Computed values

With rev-vdW-DF2, we obtain for rhombohedral ScTiH4 (space group #166) a density of 3.37 g/cm³, an energy above competing phases of 19 meV/atom and a states at Fermi level of 0.38 per eV per atom. Calculations on monoclinic CoPt3O6 (space group #11) with DFT-r2SCAN yield a density of 10.58 g/cm³, an energy above competing phases of 127 meV/atom, a cohesive energy of 4.56 eV/atom and a states at Fermi level of 0.06 per eV per atom. With DFT-r2SCAN, we obtain for RaTcO3 (space group Pm-3m) a density of 9.08 g/cm³, an energy above competing phases of 38 meV/atom and a cohesive energy of 5.55 eV/atom. Calculations on orthorhombic Lu2PoS2 (space group #71) with r2SCAN+rVV10 yield a density of 7.24 g/cm³, an energy above competing phases of 21 meV/atom and a cohesive energy of 5.49 eV/atom. Calculations on Na3Sc2V3O12 (space group Ia-3d) with DFT-r2SCAN yield a density of 3.38 g/cm³, an energy above competing phases of -47 meV/atom and a cohesive energy of 5.85 eV/atom. With DFT-r2SCAN, we obtain for orthorhombic perovskite samarium scandium oxide a density of 6.37 g/cm³ and an energy above competing phases of -24 meV/atom. Calculations on orthorhombic V3B4 (space group #71) with DFT-r2SCAN yield a density of 5.51 g/cm³, an energy above competing phases of 6 meV/atom, a cohesive energy of 6.42 eV/atom and a states at Fermi level of 0.38 per eV per atom. Experiment gives it a density of 5.5 g/cm³ (given as specific gravity). With DFT-PBEsol, we obtain for trigonal BaSr2Hf6N9 (space group #162) a density of 10.45 g/cm³, an energy above competing phases of 23 meV/atom and a states at Fermi level of 0.21 per eV per atom. Calculations on orthorhombic CsAl3SnSb2 (space group #40) with DFT-r2SCAN yield a density of 4.21 g/cm³, an energy above competing phases of 52 meV/atom and a cohesive energy of 3.08 eV/atom. With r2SCAN+U, we obtain for Cu4GeO4 (space group P42/nmc) a density of 4.45 g/cm³ and an energy above competing phases of 142 meV/atom. With DFT-r2SCAN, we obtain for Ag2Ga2TeS3 (space group C2) a density of 5.10 g/cm³, an energy above competing phases of 25 meV/atom and a cohesive energy of 3.34 eV/atom. With DFT-r2SCAN, we obtain for orthorhombic Cs3TlHf2O6 (space group #40) a density of 6.91 g/cm³, an energy above competing phases of 43 meV/atom and a cohesive energy of 5.36 eV/atom. With r2SCAN+rVV10, we obtain for trigonal AlSiCN (space group #156) a density of 3.25 g/cm³, an energy above competing phases of 39 meV/atom and a cohesive energy of 6.23 eV/atom. Calculations on Ba2Sr3P3H (space group P63cm) with DFT-r2SCAN yield a density of 4.07 g/cm³, an energy above competing phases of 28 meV/atom and a cohesive energy of 3.59 eV/atom. With DFT-r2SCAN, we obtain for rhombohedral Rb6K6WO6 (space group #148) a density of 2.18 g/cm³, an energy above competing phases of 75 meV/atom, a cohesive energy of 3.05 eV/atom and a states at Fermi level of 0.33 per eV per atom. With r2SCAN+rVV10, we obtain for trigonal GeSbTe (space group #164) a density of 6.03 g/cm³, an energy above competing phases of 36 meV/atom, a cohesive energy of 3.16 eV/atom and a states at Fermi level of 0.02 per eV per atom.